Calculated properties

Formula; Space group; Theory; K0 [GPa]
BeZnGe2As4; I-4, No. 82; r2SCAN; 73